{"compound": "4H-carborundum", "system": "phosphorus interstitial defect (P(i)), 4H, q = +1, n_def = 1×10²⁰ cm⁻³, without phonon-carrier scattering, isotropic average", "method": "HSE06 (partly with r²SCAN force constants) + T-matrix and Boltzmann transport", "remark": "the same calculation in r2SCAN missed its lab check on dopants that give free carriers; the defect's scattering is probably a little low; from a small supercell, whose images affect the defect strongly", "reduction of the lattice thermal conductivity at 300 K [%]": 66, "added thermal resistivity at 300 K [m K/kW]": 4.1}